| Compound | Symmetry | Theory | ΔEf [eV atom⁻¹] |
|---|---|---|---|
| CaVRh2 | P4/mmm | r2SCAN | -0.37 |
| Ga₂Cr₂V | No. 12 | r2SCAN | -0.17 |
| CoHf₆Si₂ | No. 189 | r2SCAN | -0.53 |
| Sn₃Ca₅S₁₁ | No. 2 | r²SCAN+rVV10 | -1.47 |
| L12 ScPd3 | Pm-3m | r2SCAN | -0.87 |
| Ba3AuIn3 | C2/m | r2SCAN | -0.60 |
| Sc3Au2Hg3 | P-62m | r2SCAN | -0.59 |
| GaNi₄La₂Si | No. 164 | r2SCAN | -0.56 |